Calculated properties

crystal  case  theory  remark  result
formation of [Ti(C6H6O7)(OH)(H2O)2]⁺(aq) from [Ti(C6H7O7)(OH)(H2O)3]²⁺(aq) with release of H⁺ and H2O into solution  ligand, in any protonation state: citrate  PBE0-D3(BJ)/SMD//B3LYP-D4 with no outer waters and a literature proton hydration energy  the same calculation in ωB97M-V/SMD missed its lab check; the method's mean absolute error on like measurements is 4.1 log units  pKa at 25 °C -8.2
the aqueous equilibrium [AsO2(H3SiO4)(OH)]⁻ ⇌ [AsO3(H3SiO4)]²⁻ + H⁺  ligand, in any protonation state: silicate  ωB97M-V/SMD//B3LYP-D4 with 12 explicit outer waters  this method missed its lab check; the method's mean absolute error on like measurements is 1.6 log units  pKa at 25 °C 5.9; standard Gibbs energy of reaction at 25 °C 33.8 kJ/mol
reaction [Pt(C3H2O4)(H2O)2](aq) ⇌ [Pt(C3H2O4)(OH)(H2O)]⁻(aq) + H⁺(aq)  ligand, in any protonation state: malonate  ωB97M-V/SMD//B3LYP-D4 with 12 explicit outer waters plus a DLPNO-CCSD(T) correction found without them  the same calculation in ωB97M-V/SMD missed its lab check; the method's mean absolute error on like measurements is 1.9 log units  pKa at 25 °C 7.3
acid dissociation [Fe(C6H4O2)(H2O)4] ⇌ [Fe(C6H4O2)(OH)(H2O)2]⁻ + H2O + H⁺ in aqueous solution  ligand, in any protonation state: catecholate  r²SCAN-D4/SMD//B3LYP-D4 with 12 explicit outer waters  the same calculation in ωB97M-V/SMD missed its lab check; the method's mean absolute error on like measurements is 2.6 log units  pKa at 25 °C 8.2
H⁺ release from [Ce(C2H7O7P2)(H2O)7]³⁺ to form [Ce(C2H6O7P2)(H2O)7]²⁺ in aqueous solution  ligand, in any protonation state: 1-hydroxyethane-1,1-diphosphonate  LC-ωPBE-D3(BJ)/SMD//B3LYP-D4 with no outer waters and a literature proton hydration energy  the same calculation in ωB97M-V/SMD missed its lab check; the method's mean absolute error on like measurements is 4.1 log units  pKa at 25 °C -6.6
reaction [Ta(C3H2O4)(C3H3O4)(OH)2(H2O)](aq) ⇌ [Ta(C3H2O4)(C3H3O4)(OH)3]⁻(aq) + H⁺(aq)  ligand, in any protonation state: malonate  PBE0-D3(BJ)/SMD//B3LYP-D4 with 12 explicit outer waters  the same calculation in ωB97M-V/SMD missed its lab check; the method's mean absolute error on like measurements is 2.2 log units  pKa at 25 °C -2.1
reaction [Ce(C2O4)2(H2O)4]⁻ + H2O ⇌ [Ce(C2O4)2(OH)(H2O)4]²⁻ + H⁺ in aqueous solution  ligand, in any protonation state: oxalate  r²SCAN-D4/SMD//B3LYP-D4 with 12 explicit outer waters  the same calculation in ωB97M-V/SMD missed its lab check; the method's mean absolute error on like measurements is 2.6 log units; Ce's f orbital was held fixed, which can move it by several kJ/mol  pKa at 25 °C 9.5
aqueous deprotonation step [Te(HPO4)(OH)5]⁻ → [Te(PO4)(OH)5]²⁻ + H⁺  ligand, in any protonation state: phosphate  ωB97M-V/C-PCM//B3LYP-D4 with no outer waters and a literature proton hydration energy  the same calculation in ωB97M-V/SMD missed its lab check  pKa at 25 °C 8.8
dissociation equilibrium [Hg(C6H5N3)(H2O)5]²⁺ ⇄ H⁺ + [Hg(C6H5N3)(OH)(H2O)2]⁺ + 2 H2O in aqueous medium  ligand, in any protonation state: benzotriazole  ωB97M-V/C-PCM//B3LYP-D4 with no outer waters and a literature proton hydration energy  the same calculation in ωB97M-V/SMD missed its lab check  pKa at 25 °C -4.7
formation of [Sc(SO4)(H2O)5]⁺(aq) from [Sc(HSO4)(H2O)6]²⁺(aq) with release of H⁺ and H2O into solution  ligand, in any protonation state: sulfate  DLPNO-CCSD(T)/CBS//B3LYP-D4 plus ωB97M-V/SMD solvation with no outer waters and a literature proton hydration energy  the same calculation in ωB97M-V/SMD missed its lab check; the method's mean absolute error on like measurements is 4.4 log units  pKa at 25 °C -10.3
the aqueous equilibrium [Fe(NO3)(H2O)5]⁺ ⇌ [Fe(NO3)(OH)(H2O)4] + H⁺  ligand, in any protonation state: nitrate  ωB97M-V/SMD//B3LYP-D4 with no outer waters and a literature proton hydration energy  this method missed its lab check; the method's mean absolute error on like measurements is 4.1 log units  pKa at 25 °C 7.5; standard Gibbs energy of reaction at 25 °C 43.1 kJ/mol
reaction [Ca(C6H6O7)(H2O)5](aq) ⇌ [Ca(C6H5O7)(H2O)5]⁻(aq) + H⁺(aq)  ligand, in any protonation state: citrate  ωB97M-V/C-PCM//B3LYP-D4 with no outer waters and a literature proton hydration energy  the same calculation in ωB97M-V/SMD missed its lab check  pKa at 25 °C 6.7
the aqueous equilibrium [Hg(C5H7O2)(H2O)3]⁺ ⇌ [Hg(C5H7O2)(OH)] + 2 H2O + H⁺  ligand, in any protonation state: acetylacetonate  PBE0-D3(BJ)/SMD//B3LYP-D4 with no outer waters and a literature proton hydration energy  the same calculation in ωB97M-V/SMD missed its lab check; the method's mean absolute error on like measurements is 4.1 log units  pKa at 25 °C -1.5
the aqueous equilibrium [Hg(SO4)(H2O)5] ⇌ [Hg(SO4)(OH)(H2O)2]⁻ + 2 H2O + H⁺  ligand, in any protonation state: sulfate  r²SCAN-D4/SMD//B3LYP-D4 with no outer waters and a literature proton hydration energy  the same calculation in ωB97M-V/SMD missed its lab check; the method's mean absolute error on like measurements is 4.0 log units  pKa at 25 °C -1.4
aqueous-phase conversion of [Co(C2O4)(H2O)4]⁺ to [Co(C2O4)(OH)(H2O)3] with release of H⁺  ligand, in any protonation state: oxalate  DLPNO-CCSD(T)/CBS//B3LYP-D4 plus ωB97M-V/SMD solvation with no outer waters and a literature proton hydration energy  the same calculation in ωB97M-V/SMD missed its lab check; the method's mean absolute error on like measurements is 4.4 log units; a large T1 diagnostic  pKa at 25 °C 1.6
aqueous deprotonation step [Ta(C2O4)(OH)4]⁻ → [TaO(C2O4)(OH)3]²⁻ + H⁺  ligand, in any protonation state: oxalate  ωB97M-V/SMD//B3LYP-D4 with 12 explicit outer waters  this method missed its lab check; the method's mean absolute error on like measurements is 1.6 log units  pKa at 25 °C 8.3; standard Gibbs energy of reaction at 25 °C 47.3 kJ/mol